| crystal | symmetry | theory | DOS effective mass m<sub>d</sub>* of the conduction band [m0] | effective density of states for electrons at T = 300 K [cm⁻³] | ΔE to next CB (same spin) [eV] | spin splitting between the conduction band edges [eV] | m<sub>h</sub>* [m0] | valence-band density-of-states effective mass [m0] |
|---|---|---|---|---|---|---|---|---|
| monoclinic KMgVBr<sub>6</sub> | C2/c | r2SCAN+U+rVV10 | 5.4 | 3.1e+20 | 0.00 | 1.25 | 10 | 8.0 |